DFT results

GGA-PBEsol predicts that PbGa₂Te₄ (#66) has a computed smallest direct gap of 0.712 eV.